Calculated properties

At the r2SCAN meta-GGA level, Ti4Nb2C3Sb3 [C2/c] shows a d_NN(Ti–C) of 2.15 Å, a d_NN(Nb–C) of 2.19 Å and a d_NN(Ti–Sb) of 2.86 Å. At the r2SCAN meta-GGA level, Sc6SbAs3P2 [C2/m] shows a d_NN(Sc–As) of 2.66 Å, a d_NN(Sc–P) of 2.66 Å and a d_NN(Sc–Sb) of 2.83 Å. According to r2SCAN meta-GGA, Ag3Ga2 [Pnma] has a d_NN(Ag–Ga) of 2.69 Å. According to r2SCAN+rVV10, RbLiPuCl6 [P-31c] has a d_NN(Li–Cl) of 2.56 Å, a d_NN(Pu–Cl) of 2.60 Å and a d_NN(Rb–Cl) of 3.23 Å. At the r2SCAN+rVV10 level, C4H2ClF6N3O [P-1] shows a d_NN(H–O) of 0.99 Å, a d_NN(H–N) of 1.02 Å, a d_NN(C–N) of 1.27 Å, a d_NN(C–F) of 1.33 Å and a d_NN(C–Cl) of 1.72 Å. At the r2SCAN meta-GGA level, NiPt9Al2 [P4/mmm] shows a d_NN(Pt–Al) of 2.73 Å, a d_NN(Ni–Pt) of 2.74 Å and a distance between nearest platinum atoms of 2.74 Å. At the r2SCAN+rVV10 level, TlLa5Se8 [I-4] shows a d_NN(La–Se) of 3.01 Å and a d_NN(Tl–Se) of 3.19 Å. At the r2SCAN+rVV10 level, CsYCdTe3 [Cmcm] shows a d_NN(Cd–Te) of 2.79 Å, a d_NN(Y–Te) of 3.12 Å and a d_NN(Cs–Te) of 3.81 Å. According to r2SCAN meta-GGA, CsRbCu2F8 [I-4] has a d_NN(Cu–F) of 1.75 Å, a d_NN(Rb–F) of 2.87 Å and a d_NN(Cs–F) of 3.03 Å. At the r2SCAN meta-GGA level, LaRh2Al9 [P6/mmm] shows a d_NN(Rh–Al) of 2.31 Å and a d_NN(La–Al) of 3.52 Å. At the r2SCAN meta-GGA level, SrY2In2 [P4/mbm] shows a distance between nearest indium atoms of 3.04 Å, a d_NN(Y–In) of 3.24 Å and a d_NN(Sr–In) of 3.49 Å. According to r2SCAN+rVV10, C12H16ClN [P2_1] has a d_NN(H–N) of 1.05 Å, a d_NN(C–H) of 1.07 Å, a distance between nearest carbon atoms of 1.20 Å and a d_NN(H–Cl) of 2.03 Å.